We ran DFT-HSE06 on interstitial O in CaSc2O4 (Cmcm) and found that its (2+/+) thermodynamic transition level above the valence band edge is 0.29 eV, its (2+/+) thermodynamic transition level below the conduction band edge is 4.19 eV, its (+/0) thermodynamic transition level above the valence band edge is 0.46 eV, its donor ionization energy (+/0) is 4.03 eV, its (0/2-) thermodynamic transition level above the valence band edge is 3.03 eV and its (0/2-) thermodynamic transition level below the conduction band edge is 1.46 eV. When the (001) surface of TbNiGa (Pnma) (ending in Ga over Ni) is calculated with DFT-r2SCAN, the surface formation energy is 1.64 J/m2. When a F$_{O}$ center in tetragonal PZT 50/50 (P4mm) (Wyckoff 1b, (x, y, z) = (0.5, 0.5, 0.85)) is calculated with r²SCAN with HSE06 band edges (remark: further charges may be stable), the (+/0) thermodynamic transition level above the valence band edge is 2.78 eV and the donor ionization energy (+/0) is 0.70 eV. When the (010) face of orthorhombic barium dysprosium nickel oxide (BaDy$_2$NiO$_5$) (Immm) (outermost layer 2 O, subsurface BaDy$_2$NiO) is calculated with r²SCAN+U (remark: 4f levels left out), the empty surface state depth below E$_C$ is 0.23 eV and the direction-averaged surface stress (tensile positive) is 2.0 N/m.